Computed values

Compound	Space group	Theory	Result
trigonal BiKTeO6	P312, no. 149	DFT (r2SCAN)	quadrupole coupling size (O) 6.91 MHz; highest NQR line (O) 1.83 MHz
monoclinic NiCuNa2F6	P2_1/c, no. 14	r²SCAN+U	quadrupole coupling size (Cu) 139 MHz; highest NQR line (Cu) 70.0 MHz; field gradient Vzz (Ni) -4.04 ×10²¹ V/m²; field gradient's asymmetry (Ni) 0.12; quadrupole coupling size (Ni) 15.8 MHz; highest NQR line (Ni) 7.94 MHz
rhombohedral PdNi3Ca3O8	R-3m, no. 166	r²SCAN+U	quadrupole coupling size (Ni) 2.38 MHz; highest NQR line (Ni) 1.20 MHz
orthorhombic ZrGeTe3	Pnma, no. 62	r²SCAN+rVV10	quadrupole coupling size (Ge) 11.9 MHz; highest NQR line (Ge) 1.89 MHz
trigonal GaMoNbC	P-3m1, no. 164	DFT (r2SCAN)	quadrupole coupling size (Mo) 0.183 MHz; highest NQR line (Mo) 0.055 MHz; field gradient Vzz (Ga) -12.7 ×10²¹ V/m²; field gradient's asymmetry (Ga) 0.00; quadrupole coupling size (Ga) 52.7 MHz; highest NQR line (Ga) 26.4 MHz
tetragonal Pt2SrBa2	P4/mbm, no. 127	DFT (r2SCAN)	quadrupole coupling size (Sr) 32.2 MHz; highest NQR line (Sr) 5.37 MHz
BaSrNi2As4	Amm2	DFT (r2SCAN)	quadrupole coupling size (Sr) 3.29 MHz; highest NQR line (Sr) 0.545 MHz
thermessaite (K2AlSO4F3)	-	DFT (r2SCAN)	quadrupole coupling size (Al) 8.81 MHz; highest NQR line (Al) 2.55 MHz; field gradient Vzz (S) 3.64 ×10²¹ V/m²; field gradient's asymmetry (S) 0.92; quadrupole coupling size (S) 6.11 MHz; highest NQR line (S) 3.46 MHz
tetragonal BiCa2Sb2	P4/mbm, no. 127	r²SCAN+rVV10	quadrupole coupling size (Bi) 694 MHz; highest NQR line (Bi) 116 MHz; field gradient Vzz (Sb) 23.0 ×10²¹ V/m²; field gradient's asymmetry (Sb) 0.22; quadrupole coupling size (Sb) 302 MHz; highest NQR line (Sb) 89.7 MHz
rhombohedral MoTa4OSe9	R3m, no. 160	r²SCAN+rVV10	quadrupole coupling size (O) 3.29 MHz; highest NQR line (O) 0.988 MHz
tetragonal Sn4InIr3Sr2	P-4m2, no. 115	DFT (r2SCAN)	quadrupole coupling size (In) 76.9 MHz; highest NQR line (In) 12.8 MHz
tetragonal ScCmO4	P4/mmm, no. 123	DFT (r2SCAN)	quadrupole coupling size (O) 2.42 MHz; highest NQR line (O) 0.649 MHz
tetragonal Sn4PdNi	P4/mmm, no. 123	DFT (r2SCAN)	quadrupole coupling size (Pd) 11.3 MHz; highest NQR line (Pd) 3.38 MHz; field gradient Vzz (Sn) -1.51 ×10²¹ V/m²; field gradient's asymmetry (Sn) 0.93
KCu2Sc3Se6	C2/m	DFT (r2SCAN)	quadrupole coupling size (Cu) 11.0 MHz; highest NQR line (Cu) 6.10 MHz
CaCuAuP	P4/nmm	DFT (r2SCAN)	quadrupole coupling size (Cu) 7.75 MHz; highest NQR line (Cu) 3.88 MHz; field gradient Vzz (P) -0.81 ×10²¹ V/m²; field gradient's asymmetry (P) 0.00
triclinic C11H16ClNO3	P-1, no. 2	r²SCAN+rVV10	quadrupole coupling size (Cl) 4.67 MHz; highest NQR line (Cl) 2.65 MHz